First-principles data

[DFT-PBEsol] cobalt disilicide (CoSi₂) (Fm3̄m), single additional Ge atom, on a Co site, having kicked out the Co atom (remark: not checked against measurements; probably only metastable against splitting into two defects): defect formation energy relative to the lowest-energy Ge site at the Co-rich limit where a native defect becomes spontaneous = 1.39 eV, defect formation energy relative to the lowest-energy Ge site at the Si-rich limit where a native defect becomes spontaneous = 1.17 eV, formation energy relative to the most stable Ge site, at the midpoint of the chemical potential range = 1.18 eV